crystal, symmetry, system, theory, remark, EA [eV], measured
Pb6S3SeTe2, P2/m, "(110)-oriented surface, 3.8 Å film", PBE, -, 3.80, -
SrCaSTe, R3m, "(11-20)-oriented surface, 4.4 Å film", PBE0@PBE, -, 1.78, -
Ga6Se5S, -, atomically thin sheet, PBE+D3(BJ), doubtful, 3.62, -
Sn3SSe5, Cm, "atomically thin sheet, 2 layers", HSE06@PBE, doubtful, 5.01, -
SiO2, -, "(010)-cut slab, about 9 Å thick, with Se for the outermost O", PBE, -, 5.04, -
Ga2SeS, P3m1, "atomically thin sheet, 3 layers", PBE+D3, doubtful, 4.28, -
β-TaNO, P21/c, "(001)-oriented surface, 5.1 Å film", PBE0@PBE, -, 4.08, -
Al2SeS, P3m1, "sheet, 1 layer", PBE+D3(BJ), -, 3.98, -
LaYSc2O6, Cm, "(010) surface, 6.8 Å film", LDA, -, 2.02, -
KNaH2, P4/mmm, "(110)-oriented surface, 7.7 Å film", rSCAN, -, 0.80, -
HfPtS2Se2, Pm, "atomically thin sheet, 1 layer", optB88-vdW, doubtful, 5.34, -
Ge6Te5S, -, sheet, LDA, -, 3.57, -
BN, P-6m2, "atomically thin sheet, 4 layers", HSE06, doubtful, 0.98, "BN (cubic, F-43m): electron affinity = -0.3 eV"
CsTlClI, P4mm, "(110)-oriented surface, 13.7 Å film", LDA, -, 2.34, -
SnGeO4, Cmmm, "(010)-oriented surface, 9.8 Å film", PBE0@PBE, -, 5.74, -
Zn3SSe2, P3m1, "(11-20)-oriented surface, 6.0 Å film", PBE, -, 3.75, -
SnPtS2Se2, Pm, "atomically thin sheet, 1 layer", r2SCAN+rVV10, doubtful, 4.65, -
rock-salt GaN, Fm-3m, "(001)-oriented surface, 12.7 Å film", PBEsol, -, 4.57, "GaN (wurtzite, P63mc): electron affinity = 4.1 eV (298 K)"
WMoTe4, Cm, "atomically thin sheet, 1 layer", r2SCAN+rVV10, -, 3.82, -
4H-CdI2, P63mc, "sheet, 3 layers", r2SCAN+D3(BJ), -, 3.87, -
ZrSnS4, P2/m, "atomically thin sheet, 3 layers", r2SCAN+D3(BJ), -, 6.38, -
MgZnSe2, R-3m, "(10-10)-oriented surface, 7.7 Å film", PBEsol+D3(BJ), -, 4.63, -
hydrophilite (CaCl2), -, "(010)-oriented surface, 16.2 Å film", r2SCAN+D3(BJ), -, 2.28, -
Ta2O5, Cmmm, "(010)-oriented surface, 19.5 Å film", LAK, -, 4.36, Ta2O5 (phase not stated): electron affinity = 3.2 eV
zinc-blende SiGe, -, "(110)-oriented surface, 9.8 Å film, hydrogen-capped", PBE, -, 3.44, -
In4NAs3, R3m, "(11-20) surface, 10.2 Å film", PBEsol, -, 4.42, -
HfSnO4, Cmmm, "(100)-oriented surface, 16.9 Å film", LDA, -, 6.32, -
Mg3ZnO4, R-3m, "(11-20)-oriented surface, 6.0 Å film", HSE06+D3(BJ)-ATM, -, 2.80, -
GaAl2P3, I-4m2, "(100)-oriented surface, 3.9 Å film", r2SCAN, -, 3.64, -
argutite (GeO2), -, "(001)-oriented surface, 5.8 Å film", PBE, -, 5.83, -
H2P2ZrO6, P-3m1, "atomically thin sheet, 2 layers", HSE06, -, 1.61, -
YAP (YAlO3), -, "(100)-oriented surface, 5.3 Å film", LDA, -, 2.68, -